Calculated properties

SnTiPb2O6 (space group I4mm) was studied in MACE-MPA-0+D3(BJ) (machine-learned potential), where its formation energy equals -2.06 eV per atom.
AlGa5P4Sb2 (space group Cm) was studied in PET-MAD-S 1.6 (machine-learned potential), where its formation energy equals -0.36 eV per atom.
Within DFT (PBEsol), RuV3 (space group Cmcm) is found to have a formation energy of -0.30 eV per atom.
Sc3Zr5Si (space group Fmm2) was studied in MS-B86bl (remark: doubtful: it includes the strain energy of another functional's geometry), where its formation energy equals -0.11 eV per atom.